Calculated properties

AlS₂Sn [#166] was studied in MACE-MPA-0 (machine-learned potential), where its elastic constant C44 equals 3.69 GPa and its Poisson's ratio (Hill average) equals 0.340. Mg₃Y₂ [#123] was studied in MEAM (force field), where its elastic constant C44 equals 29.96 GPa, its Poisson's ratio (Hill average) equals 0.294, its longitudinal speed of sound in a polycrystal equals 4.692 km/s, its transverse speed of sound in a polycrystal equals 2.535 km/s and its elastic Debye temperature equals 285.0 K. N₂RbV [#227] was studied in AM05, where its elastic constant C44 equals 52.39 GPa and its Poisson's ratio (Hill average) equals 0.343. Within PET-OMAD-S (machine-learned potential), Bi₂GaHf₃Zr₃ [#189] is found to have an elastic constant C44 of 62.40 GPa, a highest zone-centre vibration of the computed cell of 264.3 cm⁻¹, an energy of mixing from Hf6GaBi2 and Zr6GaBi2 in the P-62m structure of -39.81 meV/atom, a Poisson's ratio (Hill average) of 0.293, a longitudinal speed of sound in a polycrystal of 3.934 km/s and a transverse speed of sound in a polycrystal of 2.129 km/s. Al₂NiSr [#160] was studied in PET-OMat-S (machine-learned potential), where its elastic constant C44 equals 17.38 GPa, its Poisson's ratio (Hill average) equals 0.267, its longitudinal speed of sound in a polycrystal equals 5.040 km/s, its transverse speed of sound in a polycrystal equals 2.840 km/s and its elastic Debye temperature equals 334.4 K. MgNa₂Se₄Sn [#82] was studied in PET-OMat-S (machine-learned potential) (remark: doubtful: it relaxed to a cell whose proportions differ from the given one's by over 8%), where its elastic constant C44 equals 12.66 GPa, its Poisson's ratio (Hill average) equals 0.348, its longitudinal speed of sound in a polycrystal equals 3.227 km/s, its transverse speed of sound in a polycrystal equals 1.558 km/s and its elastic Debye temperature equals 166.3 K. Within MACE-MPA-0 (machine-learned potential), Co2AuSn4 [R-3m] is found to have an elastic constant C44 of 41.82 GPa, a Poisson's ratio (Hill average) of 0.317, a longitudinal speed of sound in a polycrystal of 4.036 km/s, a transverse speed of sound in a polycrystal of 2.089 km/s and an elastic Debye temperature of 257.2 K. wurtzite AlSb was studied in DFT-PBEsol, where its elastic constant C44 equals 22.73 GPa, its Poisson's ratio (Hill average) equals 0.277, its longitudinal speed of sound in a polycrystal equals 4.658 km/s, its transverse speed of sound in a polycrystal equals 2.586 km/s and its elastic Debye temperature equals 278.1 K. Experimentally, AlSb (F-43m) has a Poisson's ratio of 0.26 (polycrystal, 298 K), a longitudinal speed of sound of 4.85 km/s (298 K), a transverse speed of sound of 2.84 km/s and a Debye temperature of 292 K (referred to 0 K). InAu3Sn3 [R-3] was studied in SevenNet-0 (machine-learned potential), where its elastic constant C44 equals 1.09 GPa and its Poisson's ratio (Hill average) equals 0.470. As₄Ga₅In₃N₄ [#156] was studied in SevenNet-0 (machine-learned potential), where its elastic constant C44 equals 14.26 GPa and its Poisson's ratio (Hill average) equals 0.420. LiNbO3-type O₃TiZn was studied in rigid-ion Morse (force field), where its elastic constant C44 equals 95.39 GPa, its Poisson's ratio (Hill average) equals 0.279, its longitudinal speed of sound in a polycrystal equals 8.051 km/s, its transverse speed of sound in a polycrystal equals 4.461 km/s and its elastic Debye temperature equals 684.1 K. Within SevenNet-0 (machine-learned potential), Co₅V₄ [#139] is found to have an elastic constant C44 of 111.5 GPa, a Poisson's ratio (Hill average) of 0.369, a longitudinal speed of sound in a polycrystal of 5.802 km/s, a transverse speed of sound in a polycrystal of 2.641 km/s and an elastic Debye temperature of 393.3 K.